First-principles data

With r²SCAN ΔSCF on HSE06 geometries, we obtain for a Hf atom (bonded to 6 O at 2.03 to 2.25 Å and 1 H at 2.04 Å; bonded to the added H; 1.0 Å into the monoclinic HfO2 from the interface) at an O vacancy with added 2 H (charge 0; 0.3 Å into the amorphous SiO2 from the interface) in a stack of amorphous SiO2 with a monoclinic HfO2(001) overlayer (remark: atoms' shifts narrowly missed their lab check; one small model of the interface; atoms move off their sites; the frozen core made Hf's shifts 21% too large in test molecules) a Hf 4f CLS vs. the average BE in the defect-free m-HfO2 interior of 0.16 eV. Calculations on the Rh_i defect in monoclinic HfO2 (charge -1, atom: Hf with 7 O at 2.10 to 2.30 Å and 1 Rh at 2.71 Å, 2.7 Å from the defect) with HSE06 ΔSCF on r²SCAN geometries (remark: such values missed their lab check, which had only other elements; the frozen core may make Hf's shifts 10 to 20% too large) yield a binding-energy shift of the Hf 4f photoemission peak from its position in the defect-free material of -0.87 eV. With PBEsol ΔSCF on r²SCAN geometries, we obtain for Al on Hf's site in HfZrO4 [Pc] (polar orthorhombic phase, Hf and Zr in alternate (001) planes, charge -1, atom: Hf with 7 O at 2.01 to 2.29 Å, 3.7 Å from the defect) (remark: such values missed their lab check, which had only other elements; the frozen core may make Hf's shifts 10 to 20% too large) a binding-energy shift of the Hf 4f photoemission peak from its position in the defect-free material of -0.36 eV. Calculations on a Hf atom (bonded to 6 O at 1.96 to 2.45 Å; 5.5 Å into the amorphous HfO2 from the electrode's outer plane) in a stack of amorphous HfO2 capacitor with TiN(001) electrodes and 5.2 excess O atoms per nm² with LAK ΔSCF on r²SCAN geometries (remark: atoms' shifts narrowly missed their lab check; one small model of the interface; the stack has a lower, rebuilt form; the shift's zero is unsure by a few tenths of an eV; the frozen core made Hf's shifts 21% too large in test molecules) yield a Hf 4f binding energy shift relative to the average in amorphous HfO2 at 3 to 5.5 Å from the metal of -0.10 eV. Calculations on a Hf atom (bonded to 1 H at 1.98 Å and 6 O at 2.03 to 2.30 Å; bonded to the added H; 5.7 Å into the amorphous HfO2 from the interface) at interstitial H (charge -1; 4.2 Å into the amorphous HfO2 from the interface) in a stack of amorphous HfO2 film on amorphous Al2O3 with HSE06 ΔSCF (remark: atoms' shifts narrowly missed their lab check; one small model of the interface; includes a wider rearrangement of the stack; the frozen core made Hf's shifts 21% too large in test molecules) yield a Hf 4f XPS peak shift toward higher binding energy from the average position inside the amorphous HfO2 before the defect is introduced of -0.57 eV.